First-principles data

formula & space group & method & result \\
\hline
SrMgBi2 & P4/nmm & r²SCAN+rVV10 & ⟨q$_{Bader}$⟩(Sr) 1.39 e; ⟨q$_{Bader}$⟩(Mg) 1.50 e; ⟨q$_{Bader}$⟩(Bi) -1.45 e \\
CaCuO$_2$ & #63 & r²SCAN+U & ⟨q$_{Bader}$⟩(Ca) 1.57 e; ⟨q$_{Bader}$⟩(Cu) 1.05 e; ⟨q$_{Bader}$⟩(O) -1.31 e \\
MgPd$_2$Ga$_8$ & #12 & r²SCAN & ⟨q$_{Bader}$⟩(Mg) 1.56 e; ⟨q$_{Bader}$⟩(Pd) -0.95 e; ⟨q$_{Bader}$⟩(Ga) 0.04 e \\
C$_{14}$H$_7$NaO$_8$ & #2 & r²SCAN+rVV10 & ⟨q$_{Bader}$⟩(Na) 0.90 e; ⟨q$_{Bader}$⟩(H) 0.34 e; ⟨q$_{Bader}$⟩(C) 0.47 e; ⟨q$_{Bader}$⟩(O) -1.24 e \\
CuSc$_2$Se$_4$ & #227 & r²SCAN & ⟨q$_{Bader}$⟩(Cu) 0.56 e; ⟨q$_{Bader}$⟩(Sc) 1.78 e; ⟨q$_{Bader}$⟩(Se) -1.03 e \\
Fe14CoZn & Cmmm & r²SCAN & ⟨q$_{Bader}$⟩(Fe) 0.03 e; ⟨q$_{Bader}$⟩(Co) -0.27 e; ⟨q$_{Bader}$⟩(Zn) -0.11 e \\
Dy6Zn23 & Fm-3m & r²SCAN & ⟨q$_{Bader}$⟩(Dy) 1.35 e; ⟨q$_{Bader}$⟩(Zn) -0.34 e \\
CuIn$_5$Se$_8$ & #111 & r²SCAN+rVV10 & ⟨q$_{Bader}$⟩(Cu) 0.40 e; ⟨q$_{Bader}$⟩(In) 1.11 e; ⟨q$_{Bader}$⟩(Se) -0.74 e \\
SrPdCu$_2$ & #59 & r²SCAN & ⟨q$_{Bader}$⟩(Sr) 1.37 e; ⟨q$_{Bader}$⟩(Pd) -0.90 e; ⟨q$_{Bader}$⟩(Cu) -0.24 e \\
C$_{16}$H$_{16}$ClNO$_2$S$_2$ & #7 & r²SCAN+rVV10 & ⟨q$_{Bader}$⟩(C) 0.18 e; ⟨q$_{Bader}$⟩(H) 0.06 e; ⟨q$_{Bader}$⟩(O) -1.20 e; ⟨q$_{Bader}$⟩(N) -1.25 e; ⟨q$_{Bader}$⟩(S) 0.06 e; ⟨q$_{Bader}$⟩(Cl) -0.24 e \\
SrMo6S8 & R-3 & r²SCAN & ⟨q$_{Bader}$⟩(Sr) 1.59 e; ⟨q$_{Bader}$⟩(Mo) 1.03 e; ⟨q$_{Bader}$⟩(S) -0.97 e \\
Ra$_2$NpS$_4$ & #55 & r²SCAN+rVV10 & ⟨q$_{Bader}$⟩(Ra) 1.51 e; ⟨q$_{Bader}$⟩(Np) 2.08 e; ⟨q$_{Bader}$⟩(S) -1.27 e \\